First-principles data

Ba2Ca2Au4As3P (Cm), at 2 GPa / PET-MAD-S 1.6 (machine-learned potential) (remark: without LO-TO splitting) / maximum zone-center phonon frequency (no LO-TO splitting): 257 1/cm
CdPbSb2 (I-42d) / MACE-MPA-0 (machine-learned potential) / modulus of rigidity (Hill average): 10.31 GPa / E_Hill: 28.51 GPa / elastic modulus C11: 45.39 GPa / elastic modulus C12: 35.79 GPa / elastic modulus C13: 38.02 GPa / elastic modulus C33: 55.14 GPa
KBaV2O6 (Fm-3m) / GAM / formation enthalpy: -2.0 eV per atom
ZnMnF6 (R-3), on the lattice of ZnIrF6 / PBEsol / total magnetic moment per atom: 0.4 μB per atom [expt.: unstrained ZnMnF6 (LiSbF6 type, R-3): saturation moment per atom 0.359 μB (4.2 K, magnetization vs 1/H)]
ScGeSb (P4/nmm) / HSE06 / calculated band gap: 0.0 eV
Cs2POF5 (I4mm) / r2SCAN / mean atomic volume: 20 Å3/atom
SrCaMgTeO6 (Cm) / r2SCAN+D3(BJ)-ATM / average high-frequency dielectric constant: 3.459 / static refractive index n(0) averaged over directions: 1.860
NiCu2Sn2 (P-6m2), +1.2% shear strain between [1-100] and [0001] / PBEsol / average DOS within approximately ±0.2 eV of the Fermi level: 0.263 states/eV per atom / strain energy E_s: 0.341 meV atom⁻¹ / shearing stress: 0.552 GPa
PdB (I41/amd) / PBEsol+DMFT / calculated band gap: 0.0 eV
In3GaAlAs5 (Cm) / HSE06 / calculated direct gap E_g,dir: 0.887 eV / hole effective mass m_h* harmonically averaged over directions: 0.128 m_0
ordered InP0.5Sb0.5 (C2/m) / PBEsol (remark: without LO-TO splitting) / maximum zone-center phonon frequency (no LO-TO splitting): 184 1/cm
Ag2SeI4 (I4/m) / optB88-vdW / elastic Debye temperature θ_D: 120.8 K
Y2InN (C2/m) / HSE06 / average DOS within approximately ±0.4 eV of the Fermi level: 0.409 states/eV per atom
Pb6S2Se3Te (C2/m) / PET-OMat-S (machine-learned potential) / mean atomic volume: 30 Å3/atom
Sr2ScPO6 (Fm-3m) / PBEsol / low-frequency dielectric constant: 23
Pd3Te2 (R32) / PBEsol / average DOS within approximately ±0.4 eV of the Fermi level: 0.348 states/eV per atom